Computed values

According to r²SCAN, C on the As site neighboring an As vacancy defect in zinc-blende gallium arsenide (F-43m) (charge 0, C1 symmetry, local vibrational mode: the highest of 3, mainly a stretch of Ga-C) has a harmonic wavenumber of 616 cm-1, a harmonic wavenumber (64-site cell, one k-point) of 627 cm-1 and a harmonic wavenumber (¹³C in place of ¹²C at the defect's C) of 593 cm-1.
According to PBEsol at r²SCAN's lattice, Sc on the Hf site neighboring a H interstitial defect in hafnia (HfO2) (Pca2_1) (charge 0, C1 symmetry, local vibrational mode: the 2nd highest of 3, a bend or wag of H across its bond to O) has a harmonic wavenumber of 858 cm-1.